| Compound | Symmetry | Method | Result |
|---|---|---|---|
| Sr2PtGe3 | Fmmm, orthorhombic | r2SCAN | N_4d(E_F) of Sr in states/(eV·Sr atom) 0.29; N_5d(E_F) of Pt in states/(eV·Pt atom) 0.26; N_4s(E_F) of Ge in states/(eV·Ge atom) 0.011; N_4p(E_F) of Ge in states/(eV·Ge atom) 0.33 |
| Ba2Zn5Si3 | P4mm, tetragonal | r2SCAN | N_5d(E_F) of Ba in states/(eV·Ba atom) 0.33; N_3d(E_F) of Zn in states/(eV·Zn atom) 0.010; N_3p(E_F) of Si in states/(eV·Si atom) 0.34 |
| WAlSi | I4mm, tetragonal | r2SCAN | N_5d(E_F) of W in states/(eV·W atom) 0.99; N_3p(E_F) of Al in states/(eV·Al atom) 0.19; N_3p(E_F) of Si in states/(eV·Si atom) 0.15 |
| Hf3Ti2In3 | P6_3/mcm, hexagonal | r2SCAN | N_5d(E_F) of Hf in states/(eV·Hf atom) 0.94; N_3d(E_F) of Ti in states/(eV·Ti atom) 0.85; N_5s(E_F) of In in states/(eV·In atom) 0.005; N_5p(E_F) of In in states/(eV·In atom) 0.12 |
| Ir | R-3m, rhombohedral | r2SCAN | N_5d(E_F) of Ir in states/(eV·Ir atom) 0.76 |
| ZrPtGe | Pnma | r2SCAN | N_4d(E_F) of Zr in states/(eV·Zr atom) 0.13; N_5d(E_F) of Pt in states/(eV·Pt atom) 0.040; N_4s(E_F) of Ge in states/(eV·Ge atom) 0.001; N_4p(E_F) of Ge in states/(eV·Ge atom) 0.022 |
| YTiAs | I4/mmm, tetragonal | r2SCAN | N_4d(E_F) of Y in states/(eV·Y atom) 0.80; N_3d(E_F) of Ti in states/(eV·Ti atom) 0.84; N_4s(E_F) of As in states/(eV·As atom) 0.003; N_4p(E_F) of As in states/(eV·As atom) 0.047 |
| CaMgAu6 | Pmm2, orthorhombic | r2SCAN | N_3d(E_F) of Ca in states/(eV·Ca atom) 0.30; N_5d(E_F) of Au in states/(eV·Au atom) 0.061 |
| Y6SnSb2 | P-62m, hexagonal | r2SCAN+rVV10 | N_4d(E_F) of Y in states/(eV·Y atom) 0.89; N_5s(E_F) of Sn in states/(eV·Sn atom) 0.023; N_5p(E_F) of Sn in states/(eV·Sn atom) 0.13; N_5s(E_F) of Sb in states/(eV·Sb atom) 0.006; N_5p(E_F) of Sb in states/(eV·Sb atom) 0.071 |
| TaPd2Cu | I4/mmm, tetragonal | r2SCAN | N_5d(E_F) of Ta in states/(eV·Ta atom) 1.16; N_4d(E_F) of Pd in states/(eV·Pd atom) 0.17; N_3d(E_F) of Cu in states/(eV·Cu atom) 0.066 |
| Sc2Ni6Ga | C2/m, monoclinic | r2SCAN | N_3d(E_F) of Sc in states/(eV·Sc atom) 0.38; N_3d(E_F) of Ni in states/(eV·Ni atom) 0.58; N_4s(E_F) of Ga in states/(eV·Ga atom) 0.061; N_4p(E_F) of Ga in states/(eV·Ga atom) 0.28 |
| La2Ag4Ga3Al | P-4m2, tetragonal | r2SCAN | N_5d(E_F) of La in states/(eV·La atom) 1.13; N_4f(E_F) of La in states/(eV·La atom) 0.10; N_4d(E_F) of Ag in states/(eV·Ag atom) 0.095; N_4s(E_F) of Ga in states/(eV·Ga atom) 0.038; N_4p(E_F) of Ga in states/(eV·Ga atom) 0.71; N_3p(E_F) of Al in states/(eV·Al atom) 0.46 |
| Sr4Cu3Mn2O4S4 | Ibam, orthorhombic | r2SCAN | N_4d(E_F) of Sr in states/(eV·Sr atom) 0.003; N_3d(E_F) of Cu in states/(eV·Cu atom) 0.006; N_3d(E_F) of Mn in states/(eV·Mn atom) 0.21; N_2p(E_F) of O in states/(eV·O atom) 0.057; N_3p(E_F) of S in states/(eV·S atom) 0.009 |
| RbLiTlSe2 | C2/m, monoclinic | r2SCAN+rVV10 | N_6s(E_F) of Tl in states/(eV·Tl atom) 0.13; N_6p(E_F) of Tl in states/(eV·Tl atom) 0.046; N_4p(E_F) of Se in states/(eV·Se atom) 0.13 |
| NiCu5Zn6 | Cmmm, orthorhombic | r2SCAN | N_3d(E_F) of Ni in states/(eV·Ni atom) 0.55; N_3d(E_F) of Cu in states/(eV·Cu atom) 0.073; N_3d(E_F) of Zn in states/(eV·Zn atom) 0.008 |
| Sr3Zn2Si2 | C2/m, monoclinic | r2SCAN | N_4d(E_F) of Sr in states/(eV·Sr atom) 0.56; N_3d(E_F) of Zn in states/(eV·Zn atom) 0.007; N_3p(E_F) of Si in states/(eV·Si atom) 0.43 |